First-principles data

With r2SCAN+rVV10//rev-vdW-DF2, we obtain for C adatom on Ru(0001) already carrying 9.8 O atoms/nm² (1.02 nm² cell) (remark: the same calculation in rev-vdW-DF2 missed its lab check on clean surfaces) a formation energy (against CH4(g) and H2(g)) of 2.54 eV and a change in adsorption energy from the clean surface (positive if weaker) of 1.41 eV.